Simulation summary

* rutile-type TiO$_2$ with 1 Ga and 1 V substituted on the Ti sublattice per 16-formula-unit cell, energetically preferred among the configurations studied, no residual stress, space group No. 8 (Cm), a ≤ b (ideal rutile host axes), monodomain at 0 K with strain held fixed: GGA-PBEsol (remark: the same calculation in r2SCAN+rVV10 missed its lab check; the cell is polar, so this may be a frozen ferroelectric's response; undoped rutile TiO2 comes out much too soft) lowest principal static permittivity 169, middle principal static permittivity 278, highest principal static permittivity 285
* rutile TiO2 with 1 Gd for Ti and 1 F for O in 16 formula units, lowest arrangement found, stress-free, space group Cm, the ideal rutile cell's axes a ≤ b, single domain at 0 K and fixed strain: r2SCAN+rVV10 with PBEsol's Born charges and ε∞ (remark: this method missed its lab check; the rutile cell can't hold a distortion that may lower it; the cell is polar, so this may be a frozen ferroelectric's response; undoped rutile TiO2 comes out much too soft) lowest principal static permittivity 53.2, middle principal static permittivity 172, highest principal static permittivity 216
* TiO$_2$:Pb,F (rutile, 1 Pb_Ti + 2 F_O in 16 f.u.), lowest-energy configuration found, relaxed to zero stress, space group C2, ideal rutile axes with a ≤ b, single domain at 0 K and constant strain: r2SCAN+rVV10 with PBEsol's Born charges and ε∞ (remark: this method missed its lab check; the rutile cell can't hold a distortion that may lower it; the cell is polar, so this may be a frozen ferroelectric's response; undoped rutile TiO2 comes out much too soft) lowest principal static permittivity 77.2, middle principal static permittivity 197, highest principal static permittivity 247